First-principles data

crystal	space group	system	theory	quasiparticle weight Z at the Fermi level by G0W0 from r2SCAN	narrowing of the bands at the Fermi level by G0W0 from r2SCAN [%]	occupied bandwidth by G0W0 from r2SCAN [eV]
Ir$_{2}$NbTi	P4/mmm	start: r²SCAN	G₀W₀@r²SCAN	0.71	-8	9.11